Computed values

r2SCAN ΔSCF on r2SCAN+rVV10 geometries predicts that a surface Ta atom (bonded to 5 N, and to I of the adsorbate; 0.6 Å below the adsorbate-free surface's top heavy atom; one of 2 alike) beside reacted SiH2I2 (split into H2ISi (on Ta) and I (on Ta)) on clean (100) facet of the cubic polymorph of TaN (distorted structure) (θ = 0.65 nm⁻²) (remark: its lab check passed, but had no case like this; the thin slab distorts; the surface is metastable, as it has a lower form; the slab is probably too thin, so it may be 0.4 eV off; its calibration, in a metal, may not carry over; other products may be lower) has a core-level Ta 4f7/2 binding energy (from the Fermi level, calibrated to one measured line) of 23.88 eV.